DFT results

| Compound | Space group | Method | Average Bader charge of Ta [e] | Average Bader charge of Ge [e] | Average Bader charge of As [e] |
|---|---|---|---|---|---|
| tetragonal TaGeAs | #129 | r²SCAN | 1.34 | -0.46 | -0.88 |